1. dehydrated a-SiO2 (strained, exposed Si sites, 1.4 free OH nm⁻²), N atom (in C6H16HfN2; bonded to 2 C and Hf, and to Si of the surface) of reacted Hf(NEtMe)4 (split into C6H16HfN2 (on O and Si) and 2 × C3H8N (on Si)), adsorption density 0.69 nm⁻²: PBEsol ΔSCF on r2SCAN+rVV10 geometries (remark: not checked against measurements; one small patch, and a learned potential made the glass; the surface is metastable, as it has a lower form; other products may be lower) change in N 1s binding energy from its value for N bonded to 2 C and one Hf in tetrakis(ethylmethylamido)hafnium(IV) vapour 1.69 eV